First-principles data

trigonal CaAlSnH [#156]
functional: DSH
calculated lowest direct band-gap energy E_dir: 1.577 eV

rhombohedral Ga₄BAs₅ [#160], uniaxial [112̄0] strain of +1%
functional: DFT-r2SCAN
remark: without LO-TO splitting
maximum zone-center phonon frequency (no LO-TO splitting): 635 1/cm

tetragonal HfZrZnGa [#119]
functional: DFT-r2SCAN
lowest zone-center optical phonon frequency (negative if imaginary): 137.9 1/cm

rhombohedral Rb₂InBiI₆ [#146]
functional: DFT-r2SCAN
remark: without LO-TO splitting
maximum zone-center phonon frequency (no LO-TO splitting): 108 1/cm

In2As2STe5 [R3m]
functional: rVV10
atomic volume: 29.3 Å³/atom

monoclinic YHSSe [#11]
functional: DFT-r2SCAN
highest phonon frequency at q = 0 for the cell used in the calculation: 2675 1/cm

Zn6TiO8 [Fm-3m], -1.5% uniaxial strain along [111]
functional: DFT-PBEsol
lowest zone-center optical phonon frequency (negative if imaginary): 58.46 1/cm
direction-averaged optical dielectric constant: 5.337
mean long-wavelength refractive index: 2.310
double refraction (n_e − n_o): -0.018

2H-ScCuO₂ [#194], uniaxial [0001] strain of +1%
functional: DFT-r2SCAN
mean ε_trans: -0.346 %

tetragonal Ti₄Ru₄C₃N [#107]
functional: DFT-PBEsol
N(E) within ~0.4 eV of E_F: 0.527 states/eV per atom
polycrystalline shear modulus in the Voigt-Reuss-Hill approximation: 171.1 GPa
polycrystalline Young's modulus (Hill): 426.0 GPa
elastic stiffness constant C11: 573.7 GPa
elastic stiffness constant C12: 78.18 GPa
elastic stiffness constant C13: 171.2 GPa

rhombohedral Mg₃Zn₄S₇ [#160]
functional: DFT-r2SCAN
direction-averaged hole mass m_h (harmonic mean): 0.620 m₀

monoclinic ordered La₃P₂Te₀.₅Se₀.₅ [#12]
functional: DFT-r2SCAN
atomic volume: 29.0 Å³/atom

LuAuO [P4/nmm]
functional: SevenNet-l3i5+D3(BJ) (machine-learned potential)
remark: without LO-TO splitting
maximum zone-center phonon frequency (no LO-TO splitting): 507 1/cm

rhombohedral BaSb₂O₄ [#166]
functional: rVV10
heat of formation: -1.82 eV/atom

Al5P3AsSb [R3m]
functional: DFT-PBEsol
remark: doubtful: differences from other cells or methods may come from unequal k-meshes, smearings or other settings; without LO-TO splitting
maximum zone-center phonon frequency (no LO-TO splitting): 436 1/cm

rhombohedral Ag₃AuSe₂ [#155], uniaxial [112̄0] strain of +2%
functional: DFT-PBEsol
lowest zone-center optical phonon frequency (negative if imaginary): 54.45 1/cm

rhombohedral ordered Ga₀.₅Al₀.₅P₀.₇₅Sb₀.₂₅ [#160], shear strain of +2.25% between the [0001] and [11̄00] directions
functional: DFT-HSE06
lowest zone-center optical phonon frequency (negative if imaginary): 52.23 1/cm

orthorhombic Ti₃Mo [#65]
functional: DFT-HSE06
calculated bandgap energy: 0.00 eV

tetragonal WCu₂In [#123]
functional: DFT-PBEsol
lowest zone-center optical phonon frequency (negative if imaginary): 89.30 1/cm

trigonal MgCd₂S₃ [#164], (0001) biaxial strain, ε = -0.5%
functional: PET-OMAD-S (machine-learned potential)
atomic volume: 18.9 Å³/atom

VWS2Te2 [P-6m2]
functional: DFT (LDA)
net magnetization: 0.06 μB/atom

rhombohedral ordered In₀.₆Al₀.₄P₀.₄As₀.₆ [#160], at the lattice parameters of In₃Ga₂P₂As₃
functional: DFT-PBEsol
remark: without LO-TO splitting
maximum zone-center phonon frequency (no LO-TO splitting): 425 1/cm

orthorhombic Ca₆Ni₂PdIn₃ [#65]
functional: PET-OMat-S (machine-learned potential)
remark: doubtful: it relaxed to a cell whose proportions differ from the given one's by over 8%
bulk modulus B: 40 GPa

trigonal HfZrSnSe₆ [#149]
functional: rVV10
lowest zone-center optical phonon frequency (negative if imaginary): 35.01 1/cm

Al5Zn [P-6m2]
functional: DFT-r2SCAN
theoretical density: 3.508 g/cc
nearest-neighbor distance averaged over all atoms: 2.794 angstrom
a: 2.805 angstrom
lattice parameter c: 13.91 angstrom
average of the 12 shortest interatomic distances from the Al site: 2.821 angstrom